Computed values

- gaseous ReH3, name: rhenium trihydride: PBE0-D3(BJ)//ωB97X-D3(BJ) (remark: not checked against measurements; a ground state's spin is unsure; the ion may have a lower form) adiabatic electron affinity 1.19 eV
- amorphous In-Ga-Zn-O (In:Ga:Zn = 2:1:2), Zn atom (bonded to 4 O; 2.90 Å from the defect) at interstitial H (charge -1; as a hydroxyl; nearest metals Zn at 2.4 Å, In at 2.5 Å, Zn at 2.7 Å, Zn at 2.7 Å and In at 2.9 Å): LAK on r2SCAN geometries (remark: such values missed their lab check; a learned potential made the glass; metals trap two of the electrons, and in HSE06 such forms are almost never as stable as charge +1; includes a lasting rearrangement of the glass) ⁶⁷Zn quadrupolar coupling constant C_Q -9.8 MHz
- the reaction NH3* → NH2* + H* on Mo(110) precovered with 4.5 N(CH3)2 per nm², 1.12 nm² cell: harmonic transition-state theory on rev-vdW-DF2 (remark: this method missed its lab check on clean surfaces' barriers; the barrier may be too high, as the path starts above the reactants' lowest state; the layer rearranges into a higher form than its reference, and a lower one may exist; any barrier to entering the layer is left out) log10 of the reactive sticking coefficient at 300 °C, neglecting site blocking by the layer -4.2
- a-SiO2 with a surface OH coverage of 4.1 per nm², methoxo(methyl)bis(methylcyclopentadienyl)hafnium adsorbed, surface cell area 1.45 nm², p = 10 Pa: transition-state theory on r2SCAN+rVV10 (remark: not checked against measurements; one patch of a glass that a learned potential made; the reference surface relaxed to a lower form; the slab has a lower form) log₁₀ of the equilibrium fractional surface coverage of the undissociated molecule at 250 °C, reactions excluded -1.9
- Y3Cu4Si4 in Immm, r2SCAN structure, axes a < b < c: r2SCAN meta-GGA Sharvin conductance per unit area through the (001) plane 0.180 ×10¹⁵ S/m², Sharvin conductance per unit area through the (100) plane 0.298 ×10¹⁵ S/m², Sharvin conductance per unit area through the (010) plane 0.228 ×10¹⁵ S/m², Sharvin conductance per unit area through the (110) plane 0.299 ×10¹⁵ S/m², Sharvin conductance per unit area through the (101) plane 0.292 ×10¹⁵ S/m², Sharvin conductance per unit area through the (011) plane 0.231 ×10¹⁵ S/m²
- surface decomposition of SiBr3Cl* to SiBr2Cl* + Br* on the Si termination of tetragonal-phase MoSi2(112): harmonic transition-state theory on rev-vdW-DF2 (remark: this method missed its lab check on barriers) decadic logarithm of the forward rate coefficient in s⁻¹ at 200 °C 8.3, decadic logarithm of the forward rate coefficient in s⁻¹ at 300 °C 9.1, decadic logarithm of the forward rate coefficient in s⁻¹ at 400 °C 9.6, log10 of the backward rate constant in site⁻¹ s⁻¹ at 300 °C and unit coverages -5.0, log₁₀ of the surface reaction probability per collision from the gas phase at 300 °C -3.7
- two-atom system of uncharged Mg and Pb in free space, lowest state found, E(AB) − E(A) − E(B): scalar-relativistic LDA (remark: not checked against measurements; lacks spin-orbit coupling, which matters here) V(r = 1.6 Å) 11.39 eV, V(r = 1.8 Å) 4.887 eV, V(r = 2 Å) 1.552 eV, V(r = 2.2 Å) -0.133 eV, V(r = 2.4 Å) -0.920 eV, V(r = 2.6 Å) -1.215 eV
- aqueous oxidation of the Si-H bond of Si(OSiH3)3-H (a cluster model of silicon's native oxide) by ClO⁻, 1 M etchant, +3 explicit H2O, multi-step oxidation: r2SCAN-D4/SMD//B3LYP-D4 (remark: this method missed its lab check) effective activation Gibbs energy at 25 °C (maximum rise above the lowest preceding minimum, reactants included) 40.2 kJ/mol, log10 of the per-bond transition state theory rate in s⁻¹ at 25 °C in 1 M etchant 5.7
- fragmentation of surface-bound Mo(NH3)(CO) into surface-bound Mo(CO) and NH3 on the (001) face of beta-Mo2N terminated by molybdenum and nitrogen: harmonic transition-state theory on rev-vdW-DF2 (remark: this method missed its lab check on barriers) decadic logarithm of the forward rate coefficient in s⁻¹ at 200 °C 2.4, decadic logarithm of the forward rate coefficient in s⁻¹ at 300 °C 4.2, decadic logarithm of the forward rate coefficient in s⁻¹ at 400 °C 5.5
- Si(100)-(2×1), with one OH and one H on each dimer, and every OH on the same side of the row, F atom (in F4S, which has no bond to the surface; bonded to S; one of 2 alike) of reacted SF6 (split into F4S (with no bond to the surface) and 2 × F (on Si)), coverage 0.85 per nm²: r2SCAN ΔSCF on r2SCAN+rVV10 geometries (remark: not checked against measurements; other products may be lower) initial-state term of ΔEB(F 1s) relative to F attached to S in SF6 gas -0.07 eV
- an extra H atom in amorphous TiN, mean over cells, without zero-point energy: PBEsol on rescaled r2SCAN geometries (remark: not checked against measurements; for H in metallic glasses such barriers are mostly above the measured ones; a learned potential made the glass) per-atom permeation barrier relative to gaseous H2 1.01 eV, diffusion activation energy 1.77 eV
- polar o-ZrO2 with 3.12% of the cations replaced by Ba and 1.56% of the O sites left vacant as compensation, ε_biax = +1%, (111) film, one Zr31BaO63 SQS, monodomain, axes: 1 long, 3 along P (P = 0 in fluorite): r2SCAN+rVV10 (remark: not checked against measurements) piezoelectric tensor element e33 -1.50 C m⁻², piezoelectric tensor element e31 -1.93 C m⁻², piezoelectric tensor element e32 -2.06 C m⁻², piezoelectric tensor element e15 -0.34 C m⁻², piezoelectric tensor element e24 0.63 C m⁻²
- amorphous TiO2 with 4.1 OH per nm², reaction C5H13O2Si* + H* → C3H8 + C2H6O2Si* at a full inhibitor layer of trimethoxy(propyl)silane (bound by Si(nPr)(OMe)3 + H* → SiC5H13O2* + CH4O; 2.0 per nm²), 1.46 nm² cell: optB88-vdW//r2SCAN+rVV10 (remark: r2SCAN+rVV10 missed its lab check on layers' densities and losses; a higher saddle may lie on the way; one patch of a glass that a learned potential made; other bonds change too) activation energy barrier 2.09 eV
- the reaction CF2C(O)CC(CF)O* → CF2C(O)CCO* + CF* on Cu(111): harmonic transition-state theory on rev-vdW-DF2 (remark: this method missed its lab check on barriers) decadic logarithm of the forward rate coefficient in s⁻¹ at 200 °C 3.5, decadic logarithm of the forward rate coefficient in s⁻¹ at 300 °C 5.2, decadic logarithm of the forward rate coefficient in s⁻¹ at 400 °C 6.3, log10 of the backward rate constant in site⁻¹ s⁻¹ at 300 °C and unit coverages 4.2
- gaseous GaMeCl2, name: dichloro(methyl)gallium: binary-encounter-Bethe (BEB) theory on Hartree-Fock orbitals with an ωB97M-V threshold (remark: not checked against measurements) total ionization cross section at an incident electron energy of 100 eV 11.3 Å², total ionization cross section at an incident electron energy of 200 eV 8.97 Å², total ionization cross section at an incident electron energy of 500 eV 5.38 Å², total ionization cross section at an incident electron energy of 1000 eV 3.33 Å²
- amorphous Si3N4 with 4.3 NH2 and 4.3 NH per nm², Mo(CO)6 adsorbed on a full inhibitor layer of 1,2,4-triazole (bound by triazole + NH2* → C2H2N3* + NH3; 3.4 per nm²), less one molecule per cell,, 1.16 nm² cell: ωB97M-V//r2SCAN+rVV10 (remark: not checked against measurements; one patch of a glass that a learned potential made; the slab has a lower form) adsorption energy of the intact molecule, negative when bound -0.79 eV
- lone Mo adatom on Ru(0001) with Mo substituting for one in four surface-layer atoms: RPBE (remark: the same calculation in r2SCAN+rVV10 missed its lab check on metal adatoms; the added element's arrangement is assumed) ΔE_ads from the free atom (negative = exothermic) -4.928 eV
- interfacial W in the Ru(0001)/Ti(0001) coincidence cell, areal solute density 1/1.01 nm⁻², commensurate 16:13 surface cells, θ = 13.9°, ε(Ti) = 2.2%, 2.2%: RPBE (remark: the same calculation in r2SCAN missed its lab check; an idealized interface, with no sites tried inside the Ti; the conductor would break within itself first) Rice-Wang change in cleavage work per impurity atom (negative when embrittling), impurity left on the Ru side of the cleaved interface -0.31 eV
- borophosphosilicate glass (Si28B6P4O75, B:P:Si = 3:2:14), reaction P=O + NH3 → P(NH2)-OH of one molecule with one P=O bond, at one 1.45 Å bond picked as typical, with the attacked P bonded to O at 1.45, O at 1.57, O at 1.57 and O at 1.60 Å, and the double bond's O to 1 P, in the product: r2SCAN+rVV10 (remark: the glass is a bond-switching model) Bader effective charge of the P being attacked 3.71 e, QTAIM charge of the double-bond oxygen atom -1.37 e, net Bader charge on the reacting molecule's N -1.57 e, QTAIM charge of the transferred H atom 0.64 e
- GeSi3 in P-4m2, La on Si's site, an ordered alloy, on the 2g site with 2 Si + 2 Ge neighbours at a mean 2.38 Å: r2SCAN with HSE06 band edges (remark: a charge may not be stable; this method missed its lab check on levels) zero-phonon energy for hole capture at a centre of charge -1 0.60 eV, dFC (hole capture, initial charge state -1) 0.16 eV, mean energy of the phonons coupled to hole capture by a centre of charge -1 22 meV, classical hole capture barrier from the configuration coordinate diagram (initial charge -1) 0.30 eV, PL band width W(300 K) for hole capture by the -1 state 0.22 eV
- anatase-phase TiO2 in which silicon replaces 1 of the titanium atoms in 16 formula units, fully optimized at 0 GPa, space group P-4m2, anatase prototype axes, a ≤ b: PBEsol on r2SCAN+rVV10 geometries (remark: not checked against measurements) mean Born effective charge Z*aa of O -3.16 e, bb component of the Born effective charge tensor averaged over O sites -3.16 e, average c-axis Born charge of oxygen -2.78 e
- Al atom inserted into amorphous Ta75Si25, geometry-optimized from the largest cavities, site average: r2SCAN meta-GGA (remark: not checked against measurements; a learned potential made the glass) solution energy referenced to bulk Al 0.96 eV
- gaseous GeClI3, name: chlorotriiodogermane: r2SCAN-D4//ωB97X-D3(BJ) (remark: not checked against measurements; probably a little low, as the bonds to iodine come out too short) vertical first electron affinity 1.74 eV, anion vertical detachment energy 3.13 eV
- antiparallel SnS2 homobilayer with the stacking sequence AbC AcB, under +4% biaxial strain, stacking listed bottom to top, anions in uppercase: HSE06 on r2SCAN+rVV10 geometries (remark: not checked against measurements) calculated VBM–CBM gap 2.2 eV